Calculated properties

Formula & Symmetry & Case & Method & Remark & Result \\
\hline
NbAl$_{3}$ (niobium trialuminide) & I4/mmm, no. 139 & Sb solute, Δμ$_{i}$ ≤ 0 and vacancy E$_{f}$ ≥ 0 as the only bounds on the rich limits, no limits from other compounds & optB86b-vdW on r2SCAN geometries & the same calculation in r2SCAN missed its lab check & equilibrium activation energy Q for diffusion via Al vacancies in the Nb-rich limit, measured from its lowest-energy site 1.89 eV; equilibrium activation energy for diffusion by the Al vacancy mechanism, relative to its most stable site (Al-rich limit) 2.45 eV \\
ScAl & Pm$\bar{3}$m, no. 221 & Ni solute, Δμ$_{i}$ ≤ 0 and vacancy E$_{f}$ ≥ 0 as the only bounds on the rich limits, no limits from other compounds & optB86b-vdW on r2SCAN geometries & the same calculation in r2SCAN missed its lab check; this route is in doubt & equilibrium activation energy Q for diffusion via Al vacancies in the Sc-rich limit, measured from its lowest-energy site 2.55 eV; equilibrium activation energy for diffusion by the Al vacancy mechanism, relative to its most stable site (Al-rich limit) 4.36 eV \\
PtAl2 & Fm-3m & dissolved Li, rich limits set by the pure elements or spontaneous vacancies, ignoring other compounds & r²SCAN & this method missed its lab check & equilibrium activation energy Q for diffusion via Al vacancies in the Pt-rich limit, measured from its lowest-energy site 2.00 eV; equilibrium activation energy for diffusion by the Al vacancy mechanism, relative to its most stable site (Al-rich limit) 3.52 eV \\
CuAl$_{2}$ (copper dialuminide) & I4/mcm, no. 140 & Cd solute, Δμ$_{i}$ ≤ 0 and vacancy E$_{f}$ ≥ 0 as the only bounds on the rich limits, no limits from other compounds & optB86b-vdW on r2SCAN geometries & the same calculation in r2SCAN missed its lab check; this route is in doubt & equilibrium activation energy Q for diffusion via Al vacancies in the Cu-rich limit, measured from its lowest-energy site 1.57 eV; equilibrium activation energy for diffusion by the Al vacancy mechanism, relative to its most stable site (Al-rich limit) 1.81 eV \\